Calculated properties

compound, symmetry, system, theory, result
FeCoSi4, R-3m, "neutral Fe-on-Co antisite, 24-atom cell", r²SCAN, density of states N(E) averaged over approximately E_F ± 0.4 eV 0.610 states/eV per atom
trigonal Al2Cu, "P-3m1, No. 164", "Ag_Cu, +2% biaxial strain in the (0001) plane (cubic {111}), 1 in 9 substituted", PBE, density of states N(E) averaged over approximately E_F ± 0.4 eV 0.295 states/eV per atom
cubic Ni4Al3Sn, "Im-3m, No. 229", -, LDA, density of states N(E) averaged over approximately E_F ± 0.4 eV 0.384 states/eV per atom
trigonal NbSi2C3, "P3m1, No. 156", "neutral Nb_i, 24-atom supercell", PBEsol, density of states N(E) averaged over approximately E_F ± 0.4 eV 0.259 states/eV per atom
trigonal TiPtS4, "P-3m1, No. 164", "In_Ti, sublattice concentration 1/4", LDA, density of states N(E) averaged over approximately E_F ± 0.4 eV 0.193 states/eV per atom
tetragonal NiZnAl4, "I422, No. 97", "Ga_Zn, sublattice concentration 1/4", PBEsol, density of states N(E) averaged over approximately E_F ± 0.4 eV 0.359 states/eV per atom
trigonal PtCuAl3, "P-3m1, No. 164", "Co_Al (next to 6 Al, 1 Cu and 4 Pt), sublattice concentration 1/18", PBEsol, density of states N(E) averaged over approximately E_F ± 0.4 eV 0.296 states/eV per atom; near-E_F spin polarization -32.02 %; total magnetic moment per cell 1.832 μB; maximum spin magnetic moment on a single atom 1.568 μB
orthorhombic Nb2CN, "Pmmn, No. 59", "neutral V_N, 32-atom supercell", PBEsol, density of states N(E) averaged over approximately E_F ± 0.4 eV 0.403 states/eV per atom
WPt, P4/mmm, "neutral Pt vacancy, 32-atom cell", PBE, density of states N(E) averaged over approximately E_F ± 0.4 eV 0.734 states/eV per atom
orthorhombic TiCu, "Amm2, No. 38", "Zr_Ti (site 3 of 3), 16.7% Zr-doped", MS2, density of states N(E) averaged over approximately E_F ± 0.4 eV 0.951 states/eV per atom
rhombohedral Sb, R-3m, "neutral C interstitial, 32-atom cell", PBEsol, density of states N(E) averaged over approximately E_F ± 0.4 eV 0.316 states/eV per atom
Zr2CSn MAX phase, -, "Ga_Sn, 12.5% Ga-doped", r²SCAN, density of states N(E) averaged over approximately E_F ± 0.4 eV 0.357 states/eV per atom
MnP-type palladium monogermanide, "Pnma, No. 62", "(010)-oriented surface, thickness t = 7.2 Å", PBE, density of states N(E) averaged over approximately E_F ± 0.4 eV 0.436 states/eV per atom
trigonal TiMo3C2N2, "P-3m1, No. 164", "P_C, 25% P-doped", PBE, density of states N(E) averaged over approximately E_F ± 0.4 eV 0.374 states/eV per atom
trigonal TaSiC2, "P3m1, No. 156", -, PBE, density of states N(E) averaged over approximately E_F ± 0.4 eV 0.258 states/eV per atom
hexagonal TaMoCo6, "P-6m2, No. 187", "neutral V_Co (site 2 of 2), 24-atom supercell", r²SCAN, density of states N(E) averaged over approximately E_F ± 0.4 eV 0.892 states/eV per atom